DFT results

Pb₃S₂Se [No. 139], -0.5% biaxial strain parallel to (001); PBEsol; cell length a 4.204 angstrom; c 17.92 angstrom; crystal density 8.018 g cm⁻³; average distance from each atom to its closest neighbor 2.945 angstrom; smallest first-neighbour distance of selenium 2.973 angstrom; largest Se–ligand distance in the first coordination shell 3.044 angstrom
alpha-silicon nitride; PBE+D3; direction-averaged hole mass mh (harmonic mean) 1.399 m₀
ordered TiSi₀.₇₅Ge₀.₂₅ [No. 10], -0.75% [100] uniaxial strain; PET-MAD-S 1.6 (machine-learned potential) (remark: doubtful); strain energy 0.295 meV per atom; uniaxial stress (tension positive) -0.795 GPa
cubic diamond (carbon); GFN1-xTB (tight binding); GH 508.3 GPa; Young's modulus E in the Hill approximation 1156 GPa; elastic constant C11 1068 GPa; elastic constant C12 261.2 GPa; elastic constant C44 593.2 GPa; ν (Hill average) 0.137 [experiment: shear modulus = 535.7 GPa (diamond, 298 K, isotropic average), Young's modulus = 1100 GPa (diamond, bulk), C11 = 1076 GPa (diamond, 300 K), C12 = 125 GPa (diamond, single crystal, 298 K, adiabatic), C44 = 577 GPa (diamond, 293 K), Poisson's ratio = 0.07 (diamond, 298 K)]
ThSi2 [Fm-3m]; r2SCAN (remark: doubtful); average electron speed at the Fermi level 7.441 10⁵ m/s
cubic calcium stannate, under 1.5 GPa; r2SCAN; conduction-band effective mass 0.25 m₀
Zr2Nb2Cr5Mn3 [P63/mmc]; PBE; mean atomic volume 14.3 A^3/atom
zinc selenide, -1.5% biaxial strain parallel to (001); PBE (remark: doubtful); static relative permittivity 10.6 [experiment: unstrained ZnSe (zincblende, F-43m): static permittivity = 9.2]
antifluorite potassium oxide, +0.8% [111] uniaxial strain; PET-OMAD-S (machine-learned potential) (remark: without LO-TO splitting); maximum zone-center phonon frequency (no LO-TO splitting) 198 cm-1
ferroelectric lithium tantalate [No. 161], +3.6% biaxial strain parallel to (0001); PBE (remark: doubtful); direction-averaged hole mass mh (harmonic mean) 2.586 m₀
Ag₂TaNbO₆ [No. 225]; PBEsol; direction-averaged hole mass mh (harmonic mean) 1.583 m₀
pseudobrookite-type magnesium dititanate, +2% biaxial strain parallel to (100); PBE; calculated smallest direct gap 2.816 eV [experiment: unstrained MgTi2O5 (pseudobrookite, Cmcm): band gap = 3.4 eV]
W₂CrO₉ [No. 65], lattice fixed to that of W₂MoO₉; PBE; near-Fermi-level density of states (DOS, window half-width ≈ 0.4 eV) 0.451 states/eV per atom; highest spin magnetic moment among all atomic sites 0.000 Bohr magnetons; spin polarization near the Fermi level -13.90 %
ordered AlP₀.₈As₀.₂ [No. 82], -1.2% [001] uniaxial strain; SCAN; calculated band-gap energy 1.76 eV
TiTaSi [No. 46]; r2SCAN; crystal density 9.070 g cm⁻³; average distance from each atom to its closest neighbor 2.580 angstrom; cell length a 4.993 angstrom; unit cell dimension b 6.144 angstrom; c 6.133 angstrom; mean bond length between the Ti site and its 15 nearest neighbours 2.993 angstrom
Li₅TiNAs₂ [No. 123]; r2SCAN; mean atomic volume 13.7 A^3/atom
ordered WS₁.₅Te₀.₅ [No. 31]; HSE06@PBE; calculated smallest direct gap 1.199 eV
SnGe [P63mc]; GFN1-xTB (tight binding); frequency of the lowest Γ-point optical mode (negative values denote imaginary frequencies) 27.32 cm-1
InZnAs [No. 216]; PBEsol (remark: without LO-TO splitting); maximum zone-center phonon frequency (no LO-TO splitting) 135 cm-1
Li₂TaNbO₆ [No. 146]; PET-OMat-S+D3(BJ) (machine-learned potential); mean atomic volume 10.6 A^3/atom
Al₂InGaO₆ [No. 164]; vdW-DF-C09; calculated band-gap energy 2.47 eV
HfVS₄, two-dimensional (2D) nanosheet, -1.6% in-plane uniaxial strain perpendicular to the shortest lattice vector; PBE; E_vac − EF 5.86 eV
PtPdSi₂ [No. 11], +1.2% [001] uniaxial strain; PBEsol; cell length a 5.533 angstrom; unit cell dimension b 3.537 angstrom; c 6.039 angstrom; crystal density 10.05 g cm⁻³; average distance from each atom to its closest neighbor 2.426 angstrom; smallest first-neighbour distance of platinum 2.431 angstrom
CdHgSSe [No. 160], -1% biaxial strain parallel to (0001); Stillinger-Weber (force field); mean atomic volume 26.0 A^3/atom